First-principles data

We ran r2SCAN on ordered CuIn0.5Al0.5O2 (P2/m, #10) and found that its electron effective mass m* is 0.57 m₀.